Compound & Symmetry & Method & Result \\
\hline
Ba₃Ti₂S₆ & #139 & MS-B86bl & average DOS within approximately ±0.4 eV of the Fermi level 0.542 states/eV per atom; degree of spin polarisation around E_F 40.72 %; highest spin magnetic moment among all atomic sites 0.344 Bohr magnetons \\
SrCuSb & #194 & r2SCAN+SOC & average DOS within approximately ±0.4 eV of the Fermi level 0.208 states/eV per atom \\
V₆Cu₃Ag & #38 & LDA & average DOS within approximately ±0.4 eV of the Fermi level 0.809 states/eV per atom \\
Si₄GeC₃ & #8 & LDA & average DOS within approximately ±0.4 eV of the Fermi level 0.166 states/eV per atom \\